DFT results

According to HSE, Hf₃SnSe₇Te (P3m1) (remark: doubtful: it includes the strain energy of another functional's geometry) has a formation energy of -1.19 eV/atom.

At the PET-MAD-S 1.6 (machine-learned potential) level, Ag₂ZnBr₄ (Aem2) shows a formation energy of -0.77 eV/atom.

At the r²SCAN-L level, Ca₂Ga₆SiGe (Amm2) (remark: doubtful: it includes the strain energy of another functional's geometry) shows a formation energy of -0.29 eV/atom.

According to vdW-DF2, VTe₂ (vanadium(IV) telluride) (P6̄m2) (spins ferromagnetic) (remark: doubtful: it includes the strain energy of another functional's geometry) has a formation energy of -0.11 eV/atom.

According to r²SCAN+D3(BJ), Hf3PtS7Se (P3m1) has a formation energy of -1.50 eV/atom.

According to OFR2, In7AlP8 (Pmm2) (remark: doubtful: it includes the strain energy of another functional's geometry) has a formation energy of 0.03 eV/atom.

According to GGA-PBEsol, ScGa2InN4 (Pmm2) has a formation energy of -0.68 eV/atom.

According to PET-OMat-S (machine-learned potential), Sc₂Ir₁₁AuIn₂ (I4/mmm) has a formation energy of -0.22 eV/atom.

At the HSE level, MgCd₂Zn₃Te₆ (Pmm2) shows a formation energy of -0.67 eV/atom.

According to SCAN, NbMoN₂ (P3̄m1) (remark: doubtful: it includes the strain energy of another functional's geometry) has a formation energy of -0.82 eV/atom.

At the HSE level, Ir₄HgGa₃ (P4/mmm) (remark: doubtful: it includes the strain energy of another functional's geometry) shows a formation energy of -0.28 eV/atom.

According to HSE, RbNa₂TcO₄ (I4̄) (remark: doubtful: two programs disagree under PBEsol) has a formation energy of -1.56 eV/atom.

At the r²SCAN level, ZrScFe₇ (Cm) (remark: doubtful: it includes the strain energy of another functional's geometry) shows a formation energy of -0.08 eV/atom.

At the HSE level, HfNb₂CrC₄ (C2/m) shows a formation energy of -0.54 eV/atom.

According to GGA-PBEsol, Mo₄CoNi₃Si₄ (Pm) has a formation energy of -0.55 eV/atom.

According to PET-OMat-S (machine-learned potential), Zr₄SiN₅ (R3̄m) has a formation energy of -1.34 eV/atom.

According to r²SCAN, Pb₇S₅Se₂ (C2/m) has a formation energy of -0.68 eV/atom.

According to optB86b-vdW, V2Rh (I4/mmm) (remark: doubtful: it includes the strain energy of another functional's geometry) has a formation energy of -0.25 eV/atom.

At the TM level, TiVO₄ (Pmn2₁) (remark: doubtful: it includes the strain energy of another functional's geometry) shows a formation energy of -2.71 eV/atom.

At the MACE-MPA-0 (machine-learned potential) level, Fe₇Mn₃ (P3m1) shows a formation energy of 0.04 eV/atom.

At the SevenNet-l3i5 (machine-learned potential) level, GdPd₂In₃ (P6/mmm) shows a formation energy of -0.53 eV/atom.

At the PET-MAD-S 1.6+D3(BJ) (machine-learned potential) level, Po3Bi2 (R-3m) shows a formation energy of -0.10 eV/atom.

At the PET-MAD-S 1.6 (machine-learned potential) level, HfTi3Si4 (Pmmm) shows a formation energy of -0.49 eV/atom.

According to SevenNet-l3i5 (machine-learned potential), Hf₃CrN₄ (R3̄m) has a formation energy of -1.39 eV/atom.